formula, symmetry, case, functional, remark, result, lab value
BaSc2Si2O8, "P-3c1, #165", -, MACE-MPA-0 (machine-learned potential), -, compression modulus 66 GPa, -
MnI2, "P4/mmm, #123", -, PBE+D3(BJ), not the ground state, E_form -0.29 eV/atom, MnI2 (P-3m1): formation enthalpy -0.857 eV/atom (298 K)
alpha-Rh2O3, -, +1.6% (0001) biaxial strain, DFT-r2SCAN, -, lowest zone-center optical phonon frequency (negative if imaginary) 199.3 cm⁻¹, -
Ga3InO6, "Cm, #8", at 7.5 GPa, WC, -, atomic volume 11.0 Å³/atom, -
CsCdI2Br, Pmmm, -, PBEsol+D3, -, atomic volume 36.9 Å³/atom, -
In7GaTeSe7, P3m1, -, PET-MAD-S 1.6+D3(BJ) (machine-learned potential), -, single-crystal elastic constant C44 9.77 GPa; ν_VRH 0.269, -
Ti3V2Si3, "P63/mcm, #193", +3% biaxial (10-10) strain at constant perpendicular cell length, PW91, -, mean density of states in a window of roughly ±0.4 eV centred on EF 0.729 states/eV per atom, -
ZnO, "P42/mnm, #136", at 3 GPa, DFT (LDA), -, lowest zone-center optical phonon frequency (negative if imaginary) -27.45 cm⁻¹, -